Simulation summary

| crystal | symmetry | system | theory | remark | defect level (0/-1) above Ev with +2% biaxial strain in the (001) plane, in the energetically preferred orientation [eV] |
|---|---|---|---|---|---|
| cubic Sc2O3 | Ia-3 | Al on Sc's site next to F on O's site, in its lowest form at each charge | HSE06 hybrid DFT | the supercell may bias an open shell's anisotropy; a charge isn't stable at this strain; not checked against measurements | 5.219 |